{"compound": "Hf3VCN3", "space_group": "No. 38", "system": "shear strain of +1.5% between the [010] and [001] directions", "method": "PBE", "mean nearest-neighbour (NN) spacing [angstrom]": 2.217, "minimum first-shell distance around V [angstrom]": 2.134, "longest V–X distance (X = first-shell neighbor) [angstrom]": 2.302}
{"compound": "Li3CaMnP3", "space_group": "No. 148", "method": "r2SCAN", "m_h* (harmonic average over directions) [m0]": 1.086, "maximum local spin moment [μB]": 2.564}
{"compound": "BaYbPCl", "space_group": "R3m", "method": "PBE", "E_f [eV atom⁻¹]": -1.66}
{"compound": "SnSiO4", "space_group": "No. 20", "method": "MACE-MPA-0 (machine-learned potential)", "softest optical mode frequency at q = 0 (negative if unstable) [cm⁻¹]": 52.53}
{"compound": "LiCr3O8", "space_group": "Pnnm", "system": "+2% uniaxial strain along [001], other dimensions held", "method": "r2SCAN", "remark": "not the ground state", "maximum local spin moment [μB]": 2.313, "strain energy per atom [meV per atom]": 2.937, "uniaxial stress (+ tensile, − compressive) [GPa]": 4.023}
{"compound": "Al4SbAs3", "space_group": "No. 215", "system": "uniaxial strain ε = +3% along [001]", "method": "HSE06", "calculated bandgap energy [eV]": 1.33}
{"compound": "orthorhombic tridymite (SiO2)", "space_group": "C2221", "method": "AM05", "softest optical mode frequency at q = 0 (negative if unstable) [cm⁻¹]": 58.46}
{"compound": "CsY2CAs", "space_group": "No. 99", "system": "+1% biaxial strain in (001), no Poisson relaxation", "method": "PBE", "strain energy per atom [meV per atom]": 1.707, "mean in-plane normal stress in the tension-positive convention [GPa]": 0.965}
{"compound": "ZnIn2GeO6", "space_group": "No. 187", "method": "PBEsol+D3(BJ)", "E_f [eV atom⁻¹]": -1.56}
{"compound": "MoSnS4", "system": "free-standing 2D crystal", "method": "r2SCAN", "work function [eV]": 5.85}
{"compound": "BeZn2S2Se", "space_group": "No. 156", "method": "PBEsol", "electron effective mass m* [m0]": 0.19}
{"compound": "MnRhNiGe", "space_group": "No. 216", "method": "PBE", "average DOS within approximately ±0.2 eV of the Fermi level [states/eV per atom]": 0.819, "average v_F [10⁵ m/s]": 3.492, "electron spin polarization in an energy window around E_F [%]": -33.81, "maximum local spin moment [μB]": 3.440}
{"compound": "TaNbAsP", "space_group": "No. 44", "system": "uniaxial strain ε = +1% along [100]", "method": "PBE", "strain energy per atom [meV per atom]": 1.108, "uniaxial stress (+ tensile, − compressive) [GPa]": 2.231, "average v_F [10⁵ m/s]": 3.225}
{"compound": "TiSi", "space_group": "No. 65", "method": "PBEsol", "longest Si–X distance (X = first-shell neighbor) [angstrom]": 2.800}
{"compound": "BaMnSbBi", "space_group": "No. 139", "method": "PBE", "volume per atom [Å³ per atom]": 31.7}
{"compound": "Li2FeNiO4", "space_group": "No. 119", "system": "biaxially strained by +0.8% in the (110) plane", "method": "PBEsol", "out-of-plane strain ε_⊥ for the (110) orientation [%]": -0.413}